Q: What does hybrid DFT (HSE06) give for C substituting for O near the a-Al2O3/a-InGaZnO4 interface (z = 0.1 Å into amorphous InGaZnO4, with z = 0 at interface 2) (remark: one site in one model; shallow levels aren't counted; includes a wider rearrangement of the stack; its depth differs with its charge)?
A: The stable charge across the gap of amorphous InGaZnO4 is 6 e.